Calculated properties

Crystal	Space group	Functional	Remark	Result
La2Rh	Pnnm, No. 58	MACE-MPA-0 (machine-learned potential)	-	volume per atom 33.3 Å^3/atom
Ta2MoAu	Fm-3m, No. 225	HSE06	without LO-TO splitting	highest phonon wavenumber at q = 0 (without LO–TO splitting) 210 cm^-1